Calculated properties

formula & space group & method & result \\
\hline
monoclinic CrNaGeSe$_{3}$ & P2$_{1}$/m, monoclinic & r2SCAN+rVV10 & first-neighbor distance r(Ge–Se) 2.49 angstrom; first-neighbor distance r(Cr–Se) 2.55 angstrom; first-neighbor distance r(Na–Se) 2.89 angstrom \\
monoclinic NiFeSi$_{2}$ & Cm, monoclinic & r2SCAN & first-neighbor distance r(Ni–Si) 2.31 angstrom; first-neighbor distance r(Fe–Si) 2.32 angstrom \\
monoclinic HfU$_{2}$Rb$_{2}$Te$_{6}$ & C2/m, monoclinic & r2SCAN+rVV10 & mean atoms-in-molecules (AIM) basin volume for Rb 30.5 Å³; mean atoms-in-molecules (AIM) basin volume for U 24.1 Å³; mean atoms-in-molecules (AIM) basin volume for Hf 15.6 Å³; mean atoms-in-molecules (AIM) basin volume for Te 48.2 Å³ \\
triclinic Gd$_{2}$ZnS$_{2}$O$_{14}$Te$_{2}$ & P$\bar{1}$, triclinic & HSE06 & calculated band gap E$_{g}$ 5.79 eV \\